| Formula | Symmetry | System | Functional | Remark | Result |
|---|---|---|---|---|---|
| In$_{3}$TiSn$_{2}$N$_{2}$ | P3m1 | - | DFT (PBEsol) | - | electronic DOS in a window of about ±0.2 eV centered on the Fermi energy 0.432 states/eV per atom |
| Mg$_{5}$Sn$_{2}$ | C2/m | - | DFT (PBEsol) | doubtful | electronic DOS in a window of about ±0.2 eV centered on the Fermi energy 0.406 states/eV per atom |
| ZrVNi$_{2}$Si$_{4}$ | P4mm | - | HSE12 | - | electronic DOS in a window of about ±0.2 eV centered on the Fermi energy 0.192 states/eV per atom; spin polarization ratio near the Fermi energy -3.17 %; largest local magnetic moment (spin contribution) 0.507 μB |
| NbMoSe$_{4}$ | Cmm2 | - | rev-vdW-DF2 | - | electronic DOS in a window of about ±0.2 eV centered on the Fermi energy 0.624 states/eV per atom |
| AuIn2Bi | R3m | - | mTASK | - | electronic DOS in a window of about ±0.2 eV centered on the Fermi energy 0.341 states/eV per atom; avg. Fermi velocity v$_{F}$ 9.993 10⁵ m/s |
| B20 PtAl | P213 | +1.5% uniaxial strain along [110], other dimensions held | vdW-DF3-opt1 | - | electronic DOS in a window of about ±0.2 eV centered on the Fermi energy 0.218 states/eV per atom |
| VSn | I4/mmm | - | SCAN | - | electronic DOS in a window of about ±0.2 eV centered on the Fermi energy 0.777 states/eV per atom; avg. Fermi velocity v$_{F}$ 3.043 10⁵ m/s |
| Cd$_{3}$SnSe$_{2}$Te$_{2}$ | P4mm | lattice fixed to that of Pb$_{3}$SnSe$_{2}$Te$_{2}$ | MS0 | doubtful: a control may not isolate what it is meant to, or may not be quite as described | electronic DOS in a window of about ±0.2 eV centered on the Fermi energy 0.288 states/eV per atom |